DFT results

DFT (r2SCAN) gives Ca2MgRh4Sb3 in #115 a computed band gap including spin-orbit coupling of 0.00 eV.

DFT (r2SCAN) gives Sr3Pd2Au2Ge4 in #71 a computed band gap including spin-orbit coupling of 0.00 eV.

hybrid DFT (HSE06) predicts that K4PaTa3O12 in Im-3m has a computed band gap including spin-orbit coupling of 4.00 eV.

r2SCAN+rVV10 gives AgTeSe in #160 a computed band gap including spin-orbit coupling of 0.00 eV.

DFT (r2SCAN) predicts that Rh2AuZn8 in #12 has a computed band gap including spin-orbit coupling of 0.00 eV.

hybrid DFT (HSE06) predicts that Ba2SnBr in #12 has a computed band gap including spin-orbit coupling of 0.00 eV.

hybrid DFT (HSE06) gives K4TlLa3S8 in #166 a computed band gap including spin-orbit coupling of 1.21 eV.

DFT (r2SCAN) gives Ta3Nb2W in #74 a computed band gap including spin-orbit coupling of 0.00 eV.

DFT (r2SCAN) predicts that TaCo in #62 has a computed band gap including spin-orbit coupling of 0.00 eV.

DFT (r2SCAN) gives Pt7InSb2 in #139 a computed band gap including spin-orbit coupling of 0.00 eV.

DFT (r2SCAN) gives SrPd4Sn12 in #204 a computed band gap including spin-orbit coupling of 0.00 eV.

r2SCAN+rVV10 predicts that La6Sb3Se2S in #12 has a computed band gap including spin-orbit coupling of 0.00 eV.